Simulation summary

r²SCAN run on cassiterite (O2Sn), N–vacancy complex (N(O)–V(O)), charge state +1, Cs symmetry, close to C2v finished: mean N–Sn distance (defect N to 2 Sn neighbours) = 1.979 Å, net integrated spin magnetization = 0 μB